CuFeVO5 (C2/c)
functional: DFT-r2SCAN
density: 4.31 g/cc
formation energy with respect to competing phases: 48 meV per atom
E_coh per atom: 5.20 eV atom⁻¹

Ca2CoGaO5 (P1)
functional: r²SCAN+U
density: 4.42 g/cc
formation energy with respect to competing phases: 32 meV per atom